Formula, Case, Theory, Remark, Mean length of the bonds involved in the stretch [angstrom]
low-cristobalite SiO2(101) (single-silanol coverage: 4.9 nm⁻²), "band of the O-H stretch of OH bonded to Hf (the 2nd highest in wavenumber of 3 such; one mode per cell) at the reacting site before the step Hf-O-H* + ZnEt2 → Hf-O-ZnEt* + C2H6 (earlier: HfCl4 binds at O-H and loses Cl as HCl, then H2O replaces the grafted group's Cl with OH, releasing HCl (three times)), supercell cross-section 1.6 nm²", DFT-PBEsol, -, 0.969
β-Si3N4(0001) with NH2 and NH coverages of 6.0 and 6.0 nm⁻², "band of the Si-N stretch of NH2 bonded to Si (mixed with the motion of the slab's own bonds; one mode per cell) at the reacting site before the step N-H* + SiCl4 → N-SiCl3* + HCl, supercell cross-section 1.5 nm²", DFT-PBEsol, -, 1.732
amorphous InGaZnO4 with 6.9 OH per nm², "band of the O-H stretch of OH bonded to Ga and In (one mode per cell) at the reacting site before the step O-H* + ZnEt2 → O-ZnEt* + C2H6, 1.2 nm² cell", rev-vdW-DF2, "one small patch, and a learned potential made the glass", 0.973